First-principles data

ZrMoO4 (space group I41/amd) | r2SCAN+U | Δa/a$_{0}$ in percent at a ΔV/V$_{0}$ of 1%: 0.33 | percent change in lattice parameter c per 1% change in volume: 0.33
TaNbV2O6 (space group R3) | HSE06 | high-frequency dielectric constant ε$_{∞}$: 7.67 | refractive index: 2.77 | refractive index anisotropy (Δn): 0.090 | reflectance in the transparent region below the gap: 0.220 | electronic polarizability: 18.6 Å³ per formula unit
Hf2 O5 Se2 Y2 (space group I4/mmm, #139) | r2SCAN | average ħω_LO: 56 meV
Cu4 Se4 Ti1 (space group I$\bar{4}$2m, #121), electron carriers | r2SCAN with spin–orbit coupling (remark: The undoped crystal's own electrons and holes change the coefficient by 10 μV/K or more up to 10¹⁸ per cm³ at 900 K, and the second set's often at heavier doping and lower temperature too. Those values hang on the gap, and on giving electrons and holes the same relaxation time. r2SCAN usually makes a gap too narrow. HSE06 gives these bands a gap of 2.05 eV) | Seebeck coefficient α for a doping density of 1e+18/cm³ at 600 K: -719 μV K⁻¹ | Seebeck coefficient α for a doping density of 1e+19/cm³ at 600 K: -521 μV K⁻¹ | Seebeck coefficient α for a doping density of 1e+20/cm³ at 600 K: -325 μV K⁻¹ | Seebeck coefficient α for a doping density of 1e+21/cm³ at 600 K: -152 μV K⁻¹
O4 Sc1 Ta1 (space group P2$_{1}$/c, #14) | r2SCAN | r.m.s. amplitude of vibration of oxygen parallel to the a axis at 298 K: 0.074 Å | O rms displacement from equilibrium along b, ⟨u_b²⟩^(1/2), at 298 K: 0.077 Å | 298 K rms displacement ⟨u_c²⟩^(1/2) of oxygen atoms: 0.074 Å
MgPtTeO6 (space group P42nm), at 600 K | r2SCAN | phonon frequency below which 50% of the heat is carried for a grain size of 100 nm: 100 cm-1 | phonon frequency below which 90% of the heat is carried for a grain size of 100 nm: 216 cm-1
Mo1 O6 Ti1 V2 (space group R3, #146) | r2SCAN+U | Ti-projected mean phonon frequency: 287 cm-1 | V-projected mean phonon frequency: 269 cm-1 | Mo-projected mean phonon frequency: 222 cm-1 | O-projected mean phonon frequency: 436 cm-1
Bi1 O3 Sb1 (space group Pnnm, #58), mobile holes (h⁺) | HSE06 with spin–orbit coupling | highest power factor normalised by the relaxation time at room temperature: 28 ×10¹⁰ W/(m K² s) | highest power factor normalised by the relaxation time at 600 K: 51 ×10¹⁰ W/(m K² s) | highest power factor normalised by the relaxation time at 900 K: 59 ×10¹⁰ W/(m K² s)